Calculated properties

When CuPt6Mo (P4/mmm) is calculated with r2SCAN meta-GGA, the average QTAIM atomic volume of Mo is 11.8 Å³, the average QTAIM atomic volume of Pt is 16.0 Å³ and the average QTAIM atomic volume of Cu is 10.4 Å³.
When AlPtMg (P-62m) is calculated with r2SCAN meta-GGA, the average QTAIM atomic volume of Mg is 5.9 Å³, the average QTAIM atomic volume of Pt is 36.9 Å³ and the average QTAIM atomic volume of Al is 7.5 Å³.
We ran r2SCAN meta-GGA on NaNd3GeS7 (P63) and found that its average QTAIM atomic volume of Na is 7.7 Å³, its average QTAIM atomic volume of Nd is 19.0 Å³, its average QTAIM atomic volume of Ge is 11.9 Å³ and its average QTAIM atomic volume of S is 27.3 Å³.
When LaRhPtP2 (P4/nmm) is calculated with r2SCAN meta-GGA, the average QTAIM atomic volume of La is 19.7 Å³, the average QTAIM atomic volume of Rh is 17.4 Å³, the average QTAIM atomic volume of Pt is 19.4 Å³ and the average QTAIM atomic volume of P is 15.6 Å³.